DFT results

formula	symmetry	case	functional	remark	result
BrTe2Tl5	I4/mcm	V_Br^0 center, supercell size: 32 atoms, reference: pure elements	MACE-MPA-0 (machine-learned potential)	-	E_form 2.01 eV
O12SrW4	Im-3m	V_W^0 center, supercell size: 34 atoms, reference: pure elements	HSE	doubtful: it includes the strain energy of another functional's geometry	E_form 13.74 eV
Ni2PdPtSi2	P4mm	-	PET-OMat-S (machine-learned potential)	-	bulk modulus 194 GPa
Fr2WBr6	Fm-3m	-	GGA-PBEsol	-	ν_VRH 0.282; isotropic aggregate VP 1.800 km s⁻¹; transverse wave speed cT in a polycrystalline solid 0.992 km s⁻¹; θD^el 101.7 K
Ba5Bi2O2	P4/mmm	Se_Bi center (12-fold site), 1 in every 8 substituted	vdW-DF-C09	doubtful: it includes the strain energy of another functional's geometry	substitutional energy -0.46 eV
Al2As5In4P	P1	-	GGA-PBEsol	-	cell volume per atom 25.8 Å³ per atom
CrPTa	P-62m	-	GGA-PBEsol	-	ΔEf -0.77 eV atom⁻¹
Au8Ca3Sn3	P-1	Sn_Ca^0 center (next to 12 Au and 4 Sn), supercell size: 28 atoms, reference: pure elements	vdW-DF2	doubtful: it includes the strain energy of another functional's geometry	E_form 2.52 eV
CoRu2Sc3	Cmmm	-	SevenNet-0 (machine-learned potential)	-	shear modulus (VRH average) 37.89 GPa; modulus of elasticity (Hill average) 104.5 GPa; ν_VRH 0.379; isotropic aggregate VP 5.365 km s⁻¹; transverse wave speed cT in a polycrystalline solid 2.369 km s⁻¹; θD^el 314.4 K
delafossite CuAlO2	R-3m	Ge substituting for Cu, 1 in 7	HSE	-	calculated maximum gap around the Fermi energy 1.675 eV; calculated energy gap between occupied and unoccupied states 0.000 eV
GeNi6Te2(100) surface	I4mm	3.7 Å thin film	GGA-PBEsol	-	electronic DOS in a window of about ±0.2 eV centered on the Fermi energy 1.170 states/eV per atom
AlCu2GaTe4	I-42m	V_Te^0 center, supercell size: 32 atoms, reference: pure elements	r²SCAN	doubtful	E_form 2.89 eV
Hf6In2Pd	P-62m	Cd_In center, 1 in every 6 substituted	HSE	-	electronic DOS in a window of about ±0.4 eV centered on the Fermi energy 0.687 states/eV per atom
Fe2Pt3(010) surface	Fdd2	12.9 Å thin film	HSE	doubtful: the cells may be in different spin or electronic states, so their differences needn't come from the stated change	electronic DOS in a window of about ±0.2 eV centered on the Fermi energy 0.315 states/eV per atom; spin polarisation near the Fermi level -14.57 %; maximum site-projected spin moment 3.656 μ_B
C2Hf4InSb	-	(11-20) film, thickness ≈ 8 Å, indices referred to the ordered cell, P substituted for the outermost Sb	HSE	-	electronic DOS in a window of about ±0.2 eV centered on the Fermi energy 0.376 states/eV per atom
BaSe3Ta(10-10) surface	P63/mmc	6.1 Å thin film	vdW-DF-cx	-	electronic DOS in a window of about ±0.2 eV centered on the Fermi energy 0.386 states/eV per atom